DFT results

Hg1 Ir1 Li2 in No. 139 / SG4 / ΔHf -0.05 eV atom⁻¹
Cd1 Ge2 Mg1 O4 in No. 25 / r²SCAN+rVV10 (remark: doubtful: it includes the strain energy of another functional's geometry) / ΔHf -1.47 eV atom⁻¹
Ba2 Sn1 Te5 in No. 8 / GGA-PBEsol / ΔHf -0.89 eV atom⁻¹
C₅H₄P₂O₃Se₂ in No. 2 / rVV10 (remark: doubtful: the cell isn't fully relaxed) / ΔHf -0.15 eV atom⁻¹
Mo1 Pd5 Te1 in No. 123 / MACE-MPA-0 (machine-learned potential) / ΔHf -0.11 eV atom⁻¹
Ag2 Au1 S2 Tl1 in No. 15 / LDA (remark: doubtful: it includes the strain energy of another functional's geometry) / ΔHf -0.05 eV atom⁻¹
Mn1 Pd4 Ti3 in No. 123 / r²SCAN+rVV10 (remark: doubtful: it includes the strain energy of another functional's geometry) / ΔHf -0.52 eV atom⁻¹
Cr1 Ge1 Ir2 in No. 225 / r²SCAN / ΔHf -0.15 eV atom⁻¹
Ag3 Co2 Cu3 in No. 38 / MACE-MPA-0 (machine-learned potential) / ΔHf 0.26 eV atom⁻¹
O4 Pb3 Zn1 in No. 38 / r²SCAN / ΔHf -1.07 eV atom⁻¹
Pd1 Pt5 V4 in No. 123 / r²SCAN+SOC / ΔHf -0.55 eV atom⁻¹
Sc2 Se2 Te1 in No. 160 / r²SCAN+rVV10 / ΔHf -1.74 eV atom⁻¹
Cs3NbO4 in I-42m / HSE / ΔHf -2.23 eV atom⁻¹
Ag9Au in Pmmm / PET-MAD-S 1.6 (machine-learned potential) / ΔHf -0.02 eV atom⁻¹
Sr2Ti2As2OF2 in I4/mmm / GGA-PBEsol / ΔHf -2.43 eV atom⁻¹
Rh3Au5 in I-4m2 / r²SCAN (remark: doubtful: it includes the strain energy of another functional's geometry) / ΔHf 0.19 eV atom⁻¹
Ag2 Ni7 in No. 189 / MACE-MPA-0 (machine-learned potential) / ΔHf 0.26 eV atom⁻¹
Cr1 P1 Te3 in No. 12 / rev-vdW-DF2 / ΔHf -0.01 eV atom⁻¹
Mo1 Rh5 in No. 65 / SevenNet-l3i5 (machine-learned potential) / ΔHf -0.14 eV atom⁻¹
Bi1 I1 Mg2 in No. 123 / GGA-PBEsol / ΔHf -0.47 eV atom⁻¹
Al1 As1 Ga2 N2 in No. 156 / TM (remark: doubtful: the cell isn't fully relaxed) / ΔHf -0.36 eV atom⁻¹
L12 LaPd₃ / rVV10 / ΔHf -0.81 eV atom⁻¹
Zr2Si in P63/mmc / RPA@r²SCAN / ΔHf -0.60 eV atom⁻¹; vs measured: Zr2Si (CuAl2 type, I4/mcm): formation enthalpy -50 kcal/mol (298 K)
Hf1 Ni4 Si4 Zr1 in No. 65 / MACE-MPA-0 (machine-learned potential) / ΔHf -0.80 eV atom⁻¹
Ba2Cl3Br in P-3m1 / r²SCAN / ΔHf -2.78 eV atom⁻¹
Nb1 Te1 Ti1 in No. 129 / SOGGA (remark: doubtful: it includes the strain energy of another functional's geometry) / ΔHf -0.48 eV atom⁻¹
Cr1 Fe2 Ru1 in No. 123 / GGA-PBEsol (remark: doubtful) / ΔHf 0.06 eV atom⁻¹
Al4 Co1 Cu1 Pt2 in No. 65 / LAK (remark: doubtful: it includes the strain energy of another functional's geometry) / ΔHf -0.62 eV atom⁻¹
Mo6SnSi in P4/mmm / BLYP (remark: doubtful: it includes the strain energy of another functional's geometry) / ΔHf 0.29 eV atom⁻¹
dibarium germanate in No. 40 / SCAN (remark: doubtful: it includes the strain energy of another functional's geometry) / ΔHf -2.69 eV atom⁻¹
H3 Li3 Mo1 O3 in No. 146 / TM (remark: doubtful: it includes the strain energy of another functional's geometry) / ΔHf -1.22 eV atom⁻¹
In1 Pt2 U1 in No. 139 / rev-vdW-DF2 (remark: doubtful: it includes the strain energy of another functional's geometry) / ΔHf -0.55 eV atom⁻¹